- hexagonal LaPdSn (No. 189): r2SCAN ΔH_f -0.99 eV atom⁻¹